{"compound": "cubic tetrairon nitride (Fe4N)", "space_group": "Pm-3m, cubic", "method": "revPBE", "magnetic moment [μB/atom]": 1.73, "measured": "saturation moment per atom = 1.78 μB"}